crystal & space group & system & method & mean electron mass by G0W0 [mₑ] \\
\hline
Cu₅InSe₈Si₂ & P1, no. 1 & start: HSE06, carriers: electrons & G₀W₀@HSE06, with spin-orbit coupling where it matters, averaged at 300 K, over all directions & 0.16 \\
lead zirconate & Amm2, no. 38 & start: r²SCAN, carriers: electrons & G₀W₀@r2SCAN, with spin-orbit coupling where it matters, averaged at 300 K, over all directions & 0.40 \\